Simulation summary

We ran PBEsol on r2SCAN+rVV10 geometries on Sc_Al–V_N complex at the 180° (21-30) domain wall in wurtzite AlN (array of kinks spaced 2.5 cells apart on an IDB*, wall moves as the kinks move, defect of charge +1 with its members at (0.333, 0.667, 0) and (-0.333, 0.333, 0) of the non-polar parent cell, wall area 123 Å²/defect) (remark: not checked against measurements) and found that its barrier to domain-wall motion in the defect-free reference, same wall area is 1.397 eV.
When the reaction Hf-O + H2S → Hf-SH + H-O of one molecule with one Hf-O bond in amorphous HfSiO4 network (single site chosen for low TS energy, bond length: 2 Å, attacked Hf coordination: 6 O, leaving O coordination: 1 Si + 1 Hf, bond angle at that O: 164°) is calculated with transition-state theory on r2SCAN+rVV10 (remark: not checked against measurements; a learned potential made the glass; other bonds change too; may be several orders of magnitude too high; the search is unsure in glasses with a metal; the attacked bond doesn't fully break; a higher saddle may lie on the way; no tunnelling or back reaction), the log₁₀ k (k in s⁻¹, from the reactant complex, 25 °C) is 1.9 and the log₁₀ k_eff (effective rate per bond in s⁻¹, equilibrium with 1 bar gas, 25 °C) is 1.9.
We ran LDA on r2SCAN+rVV10 geometries on a t-Hf0.5Zr0.5O2 (112) slab in vacuum (P42/nmc, 8 cation layers) (hkl relative to a 3.6 Å × 3.6 Å × 5.2 Å cell, alternating Hf and Zr cation planes, each surface covered with 5 H2O per 37 Å² cell) (remark: not checked against measurements; it may have no barrier to the lower form; only metastable) and found that its energy with respect to the bulk monoclinic (P21/c) phase and isolated H2O at 0 K is -328.9 meV per cation.
We ran LDA on r2SCAN+rVV10 geometries on a free-standing (100) film of 6 cation layers cut from polar orthorhombic (Pca21) Hf0.5Zr0.5O2 (polar axis c, Hf and Zr in alternate planes, 1×2 cell, bare, doped with 1 Ba for Hf and 1 O vacancy per 51 Å² cell, dopants in the second cation layer at the face with the lower vacuum level before doping) (remark: not checked against measurements; includes a lasting rearrangement of the host) and found that its Ba incorporation energy per Ba (rock-salt BaO in, monoclinic HfO2 out) is 0.326 eV per Ba and its change in the vacuum-level step ΔE_vac due to doping (high-E_vac minus low-E_vac surface, labeled before doping) is 0.33 eV.
When vacancy-mediated Ag diffusion in vanadium aluminum carbide (#194) (substituting for Al, as a complex with a vacant Al site) is calculated with PBEsol on r2SCAN geometries (remark: not checked against measurements), the E_b(solute–vacancy), with E_b > 0 for attraction is -0.07 eV.
When the removal of one surface atom as SiCl4(g) on H-capped 4H-SiC(0001) with 9.2 H per nm² swapped for Cl (one H on every top Si before exchange) (periodic surface cell, 0.98 nm² in area) is calculated with RPBE//r2SCAN+rVV10 (remark: not checked against measurements; a rebuilt layer, which a real surface needn't reach; an upper bound; on the hexagonally stacked one of this polytype's two terraces), the ΔE_rem (minimum over sites found, any ligands supplied by the surface) is 4.21 eV.
When the gas-phase reaction Ru(C2H5)Cp(CO)2 + Si(OH)3(Si(OH)3) → Ru(Si(OH)3)Cp(CO)2 + Si(OH)3(CH2CH3) (second reactant: a molecular model of an oxygen vacancy, which is an Si-Si bond; surface modeled: silica) is calculated with r2SCAN-D4//ωB97X-D3(BJ) (remark: not checked against measurements), the reaction enthalpy ΔH_r (298 K) is -148.4 kJ mol⁻¹.
When the vacancy-vacancy pair (VO–VO) in monoclinic hafnium oxide (at O sites with 4 Hf neighbors (average 2.20 Å) and 4 Hf neighbors (average 2.20 Å), spin moment 0 μB in the -2 charge state and 1 μB in the -3 charge state) is calculated with HSE06 hybrid DFT (remark: the spin is unsure; the host also self-traps holes; such energies were too low in their lab check), the vertical emission energy for radiative hole capture at charge state -3 is 5.08 eV.
We ran r2SCAN+rVV10 on a 2-atom Mn cluster on α-cristobalite SiO2(101) with 4.9 F per nm² (lowest form found, unreacted with the surface) (remark: this method missed its lab check; rests on an intact structure that is metastable against reacting with the surface) and found that its E_b = [n E_adatom/slab − E_cluster/slab − (n − 1) E_slab]/n is 0.54 eV, its energy cost of splitting off one atom as an isolated adatom is 1.07 eV and its E_b = (E_slab + n E_atom − E_cluster/slab)/n is 0.69 eV.
When O2 on Ru(10-15) with 2.4 Me-amd nm⁻² preadsorbed (1.69 nm² cell, Me-amd: N,N'-dimethylacetamidinate) is calculated with RPBE//rev-vdW-DF2 (remark: the same calculation in rev-vdW-DF2 missed its lab check on clean surfaces; an adsorbed state may be short-lived; it may split as it lands), the energy of adsorption (negative = exothermic) is -0.79 eV.
When the dissociation of adsorbed CH3CH2OH into adsorbed CH2CH2OH and H on Ir(111) at an EtCp precoverage of 1.9 nm⁻² (slab area 1.61 × 10⁻¹⁴ cm² per cell) is calculated with RPBE//rev-vdW-DF2 (remark: not checked against measurements), the reaction energy with each species adsorbed separately is 0.22 eV.
When the reaction Ni(C2H4)Cl* → NiCl* + C2H4* on Al-terminated Ni2Al3(10-11) is calculated with optB88-vdW//rev-vdW-DF2 (remark: the same calculation in rev-vdW-DF2 missed its lab check; a bond is so stretched that an adsorbate may be little more than its pieces; the barrier may be too low, as DFT didn't follow the whole path), the activation barrier relative to the adsorbed reactant is 0.67 eV.
We ran r2SCAN meta-GGA on a free-standing 0.84 nm diameter [001] nanowire of zirconium disilicide (#63) (wire stoichiometry Zr4Si8, 12 atoms in the 1D unit cell, temperature 300 K, axial current flow) (remark: not checked against measurements; magnetic here, unlike the bulk, perhaps spuriously; another spin state competes) and found that its ballistic conductance at E − E_F = -0.2 eV is 1.90 G₀, its ballistic conductance at E − E_F = -0.1 eV is 2.69 G₀, its ballistic conductance at E − E_F = +0.1 eV is 2.81 G₀ and its ballistic conductance at E − E_F = +0.2 eV is 2.92 G₀.
When the Cd-Zn pair (CdGa–ZnGa) in wurtzite gallium nitride (#186) (charge 0, spin 1, about C1 symmetry, nucleus: N with 2 Ga at 1.91 to 1.93 Å, 1 Zn at 2.02 Å and 1 Cd at 2.17 Å, with the most spin) is calculated with PBEsol on HSE06 geometries, the isotropic ¹⁴N hfcc is 6.16 MHz, the dipolar hyperfine coupling T of ¹⁴N (A∥ = A_iso + 2T) is 6.29 MHz, the ¹⁴N NQCC is 1.44 MHz and the integrated spin magnetization in the atom's Voronoi volume is 0.394 electrons.
We ran optB88-vdW//rev-vdW-DF2 on HI* → H* + I* on PF3-precovered Rh(111) (3.0 PF3/nm²) (slab area 1.01 × 10⁻¹⁴ cm² per cell) (remark: not checked against measurements) and found that its reaction energy with each species adsorbed separately is -1.79 eV.
We ran DFT (PBEsol) on ZB AlN containing 2.08% lithium and 4.17% hafnium (cation basis) (σ = 0, single SQS configuration, Al45Hf2LiN48) (remark: not checked against measurements) and found that its relative energy (wurtzite phase = 0) is 57.6 meV per formula unit.
When the reaction O-H* + Si2Cl6 → O-Si(SiCl3)Cl2* + HCl (first ligand exchange; SiCl3 = trichlorosilyl) on hydroxylated m-ZrO2(-111) slab carrying 4.5 bridging OH groups per square nanometre (simulation box cross-sectional area: 1.33 nm2) is calculated with RPBE//r2SCAN+rVV10 (remark: not checked against measurements), the ΔE_rxn (separated reactants → separated products) is 0.32 eV and the reaction energy at the best site found, after byproduct desorption and relative to the separated reactants is 0.54 eV.
When Ir_i in amorphous MgSiO3 (net charge 0, mean of the cells) is calculated with r2SCAN meta-GGA (remark: a learned potential made the glass), the Bader charge of Ir at the migration saddle point is -0.23 e, the saddle-point net spin moment for migration is 1 Bohr magnetons, the NN distance of Ir (migration transition state, TS) is 2.03 Å and the transition-state strain energy of the glass matrix for migration is 2.10 eV.
When the aqueous-phase H2O2 oxidation of the Si(SiH3)F2-SiH3 cluster model of Si at its Si-Si bond (reactants plus 2 explicit H2O, etchant conc. 1 M, multistep oxidative route) is calculated with B3LYP-D4/C-PCM (remark: this method missed its lab check), the free energy rise between the two structures that determine the ωB97M-V barrier (25 °C) is 68.1 kJ mol⁻¹.
When Si3Ge (P-4m2) with Sb on 0.521% of the Si sites (1.9×10²⁰ cm⁻³) (ordered alloy, periodic array of neutral dopants, site beside 2 Si and 2 Ge, at the undoped r2SCAN lattice, site symmetry mm2) is calculated with r2SCAN meta-GGA (remark: the same calculation in HSE06 missed its lab check; another form is close in energy, and other methods may prefer it), the relative shift in the optical (conductivity) effective mass caused by the spin–orbit interaction (undoped host, rigid-band model, matched electron concentration) is 0.0 %.
When the reaction W-O + HBr → W-Br + H-O of one molecule with one W-O bond in amorphous WO3 (at one 1.69 Å bond picked as typical, with the attacked W bonded to 5 O, and the leaving O to 1 W) is calculated with r2SCAN on r2SCAN+rVV10 geometries (remark: barely checked against measurements; a learned potential made the glass; its cells are open ones, with large voids; probably about 0.2 eV too low, to judge by coupled cluster on molecules; the search is unsure in glasses with a metal; the attacked bond doesn't fully break), the reaction barrier measured from the free molecule and the empty glass is 0.88 eV and the activation energy relative to the molecule's lowest-energy state next to the bond is 1.09 eV.
We ran r2SCAN meta-GGA on the F dopant at the O site of amorphous Ga-Zn-O with cation ratio Ga:Zn = 2:1 (on a threefold O site with Ga (1.83, 1.84 Å) and Zn (2.02 Å) neighbors in the defect-free host, Fermi energy at the conduction band edge, with respect to ½F2 and ½O2) (remark: a learned potential made the glass; not checked against measurements; one site in one model) and found that its formation energy in charge state +1 is -0.43 eV and its formation energy in charge state -1 is 1.05 eV.
When the reaction Pb (adatom) + Si (top layer) → Pb (top layer) + Si (adatom) (an adatom's exchange into the top layer) on clean Si(001)-2×1, strained by +1.5% in its plane (2.44 nm² cell) is calculated with HSE06-D3(BJ)//r2SCAN+rVV10 (remark: not checked against measurements; a bare dimer is flat rather than buckled in some state; a structure isn't fully relaxed; its electronic state is in doubt; on this stretched face a flat dimer may be lower), the ΔE‡ is 1.95 eV and the activation energy of the reverse reaction is 1.52 eV.
We ran DD-RSH-CAM on Ga-site Sc (ScGa) in GaAl7N8 (#8) (ordered phase of the alloy) and found that its minimum Sc–N interatomic distance in charge state +1 is 2.01 Å, its off-center distance of the Sc dopant, charge state +1 is 0.10 Å, its minimum Sc–N interatomic distance in charge state 0 is 2.03 Å and its off-center distance of the Sc dopant, charge state 0 is 0.06 Å.